| Compound | System | Method | Remark | Island binding energy per atom with respect to well-separated adatoms (> 0 if bound) [eV] |
|---|---|---|---|---|
| a 2-atom Re cluster on Si(100)-(2×1), with one H on each dimer atom | lowest form found, including any reaction with the surface | rev-vdW-DF2 | the same calculation in r2SCAN+rVV10 missed its lab check; an atom lies within the surface; includes the cost of raising sunken adatoms to the surface; it reacts with the surface, and a lower structure may well be missing | 0.59 |